rev-vdW-DF2 run on reaction Mo(N(CH3)2)* → Mo(CH3NCH2)* + H* on Mo/N-terminated β-Mo2N(001) (remark: this method puts whole depositions too far uphill) finished: ΔE_rxn (species adsorbed separately) = -0.11 eV
r²SCAN+rVV10//rev-vdW-DF2 run on H-transfer step from adsorbed CCHCHCCHCHC to the Rh(211) surface, CCHCHCCHCHC* → CCHCHCCHCC* + H* (remark: not checked against measurements; the slab's lower magnetic state isn't used) finished: ΔE_rxn (species adsorbed separately) = 0.53 eV
optB88-vdW//rev-vdW-DF2 run on *CH₃CH + *O → *CH₃C + *OH on Mo(110) (remark: not checked against measurements) finished: ΔE_rxn (species adsorbed separately) = 0.35 eV
HSE06-D3(BJ)//r²SCAN+rVV10 run on amorphous HfO₂ film surface with an areal OH density of 6.7/nm², reaction Hf(NMe2)4 → HfC8H24N4(H)* (in which the surface's O-H bond parts, with what it took from the surface in brackets; Hf(NMe2)4 = tetrakis(dimethylamido)hafnium) at a full inhibitor layer of hexanethiol (bound by HexSH + OH* → C6H13S* + H2O; 4.2 per nm²), slab cell with a surface area of 1.19 nm² (remark: not checked against measurements; one patch of a glass that a learned potential made; other bonds change too) finished: reaction energy with the products still adsorbed, referenced to the separated reactants = -0.28 eV
rev-vdW-DF2 run on Ta((CH₃)₃CN)(NH₃)(ad) → Ta(NH₃)(ad) + (CH₃)₃CN(ad) (ε-TaN(10-11) slab, N termination) (remark: this method puts whole depositions too far uphill) finished: ΔE_rxn (species adsorbed separately) = -0.01 eV
RPBE//rev-vdW-DF2 run on AlHI₂(a) → AlI₂(a) + H(a) on CoAl(110)-Al/Co (remark: this method puts whole depositions too far uphill; an adsorbate has partly split; a bond is so stretched that an adsorbate may be little more than its pieces) finished: ΔE_rxn (species adsorbed separately) = -0.71 eV
rev-vdW-DF2 run on *CH₃C(C)C(C)CH₂ + *O → *CH₂C(C)C(C)CH₂ + *OH on Ru(0001) (remark: not checked against measurements) finished: ΔE_rxn (species adsorbed separately) = 0.71 eV
optB88-vdW//rev-vdW-DF2 run on dissociation of adsorbed SiCl₂F₂ into SiCl₂F* and F* on Si-terminated NiSi₂(111) (remark: not checked against measurements) finished: ΔE_rxn (species adsorbed separately) = -0.73 eV
RPBE//rev-vdW-DF2 run on Al(C₂H₅)₂Cl(a) → Al(C₂H₅)₂(a) + Cl(a) on Al₃Sc(111)-Al/Sc (remark: this method puts whole depositions too far uphill) finished: ΔE_rxn (species adsorbed separately) = -0.09 eV
rev-vdW-DF2 run on reaction IrO(cod)* → IrO* + cod* on Ir(211), cod: 1,5-cyclooctadiene (remark: this method puts whole depositions too far uphill) finished: ΔE_rxn (species adsorbed separately) = -0.65 eV
ωB97M-V//r²SCAN+rVV10 run on amorphous SiO2 with 4.1 OH per nm², reaction O-H* + Ta(NtBu)(NMe2)3 → O-Ta(NtBu)(NMe2)2* + HNMe2 (Ta(NtBu)(NMe2)3 = (tert-butylimido)tris(dimethylamido)tantalum), 1.45 nm² cell (remark: not checked against measurements; one patch of a glass that a learned potential made; the slab has a lower form) finished: reaction energy with the products still adsorbed, referenced to the separated reactants = -2.23 eV, reaction energy from the separated reactants to the separated products = -1.43 eV, annealed-surface reaction energy, separated reactants to separated products = -1.52 eV, desorption energy of the gaseous by-product = 0.80 eV
RPBE//r²SCAN+rVV10 run on H-terminated Si(001)-(2×1) except at the reaction site, reaction SiH3* + H* → SiH2* + H2(g) (elimination from an adsorbed fragment; the group's H leaves with the other site's H) at the two atoms of one dimer (Ge-SiH3 and Ge-H), lateral cell area of 2.36 nm² (remark: not checked against measurements; a structure isn't fully relaxed; its electronic state is in doubt; the path's product lies well above the lowest) finished: reaction energy ΔE before by-product desorption, products adsorbed = 2.14 eV, desorption energy of the gaseous product = -0.03 eV
optB88-vdW//rev-vdW-DF2 run on reaction NH3* + I* → NH2* + HI* on Si-terminated ZrSi2(021) (axes c < a < b) (remark: not checked against measurements) finished: ΔE_rxn (species adsorbed separately) = 0.87 eV
RPBE//rev-vdW-DF2 run on reaction Ni(Me-amd)2* → Ni(Me-amd)* + Me-amd* on Ni/Si-terminated NiSi(111), Me-amd: N,N'-dimethylacetamidinate (remark: this method puts whole depositions too far uphill) finished: ΔE_rxn (species adsorbed separately) = -1.64 eV
r²SCAN+rVV10//rev-vdW-DF2 run on surface reaction CH₃CH(CH₃)NC(CH₂)NCH(CH₃)CH₃_ads → CH₃CH(CH₃)NCCH₂_ads + CH₃CH(CH₃)N_ads on CoSi₂(111), Si termination (remark: not checked against measurements) finished: ΔE_rxn (species adsorbed separately) = -0.19 eV
r²SCAN+rVV10 run on amorphous-like RuO₂ layer on Ru(0001) with 3.8 surface OH per nm² (modelling Ru's native oxide), reaction O-[C3H9Si]* + MoCl5 → O-MoCl4* + [C3H9Si]Cl at a full inhibitor layer of (dimethylamino)trimethylsilane (bound by SiMe3(NMe2) + H* → SiC3H9* + C2H7N; 2.5 per nm²), less one molecule per cell,, slab cell with a surface area of 1.57 nm² (remark: not checked against measurements; a surface atom is drawn up, over an unknown barrier; one patch of a glass that a learned potential made; other bonds change too) finished: reaction energy from the separated reactants to the separated products = -1.32 eV
optB88-vdW//rev-vdW-DF2 run on CHCHCHCHCH* formation from adsorbed cyclopentadienyl on W(110) (remark: not checked against measurements) finished: ΔE_rxn (species adsorbed separately) = -0.66 eV
rev-vdW-DF2 run on dissociation of adsorbed Si₂Cl₆ into 2 adsorbed SiCl₃ on the Si-terminated NbSi₂(10-12) surface (remark: not checked against measurements) finished: ΔE_rxn (species adsorbed separately) = -1.34 eV
r²SCAN+rVV10//rev-vdW-DF2 run on surface scission of the Al–N(CH₃)₂ bond, Al(N(CH₃)₂)* → Al* + N(CH₃)₂*, on NiAl(110) with mixed Al/Ni termination (remark: this method puts whole depositions too far uphill) finished: ΔE_rxn (species adsorbed separately) = 1.23 eV
rev-vdW-DF2//r²SCAN+rVV10 run on amorphous Si3N4 with 4.3 NH2 and 4.3 NH per nm², reaction [C2H3O2]* + Hf(MeCp)2Me2 → Me* + [C2H3O2]Hf(MeCp)2Me (Hf(MeCp)2Me2 = dimethylbis(methylcyclopentadienyl)hafnium) at a full inhibitor layer of acetic acid (bound by AcOH + NH2* → C2H3O2* + NH3; 4.3 per nm²), 1.16 nm² cell (remark: not checked against measurements; its edge-sharing tetrahedra may be unusually reactive; one patch of a glass that a learned potential made; the slab has a lower form) finished: reaction energy with the products still adsorbed, referenced to the separated reactants = -1.54 eV, reaction energy from the separated reactants to the separated products = -0.75 eV
r²SCAN+rVV10 run on amorphous Al2O3 with 7.2 OH per nm², reaction O-H* + WCl5 → O-WCl4* + HCl at a full inhibitor layer of acetylacetone (enol) (bound by Hacac + OH* → C5H7O2* + H2O; 3.6 per nm²), 1.11 nm² cell (remark: not checked against measurements; a surface atom is drawn up, over an unknown barrier; one patch of a glass that a learned potential made; the slab has a lower form) finished: reaction energy with the products still adsorbed, referenced to the separated reactants = -0.44 eV, reaction energy from the separated reactants to the separated products = -0.23 eV
rev-vdW-DF2 run on decomposition of SiH₃* into SiH₂* and H* over the Mo/Si-terminated (110) facet of MoSi₂ in its tetragonal phase (remark: not checked against measurements) finished: ΔE_rxn (species adsorbed separately) = -0.27 eV
optB88-vdW//rev-vdW-DF2 run on surface reaction H₂* + Cl* → HCl* + H* on the Si-terminated Mo₃Si(110) surface (remark: not checked against measurements) finished: ΔE_rxn (species adsorbed separately) = 1.11 eV
RPBE//rev-vdW-DF2 run on elementary reaction C₂H₅* → CH₃* + CH₂* on the Sc–Si termination of ScSi(010) (indices for a cell with c < a < b) (remark: not checked against measurements; the program warned about an electronic state) finished: ΔE_rxn (species adsorbed separately) = 0.66 eV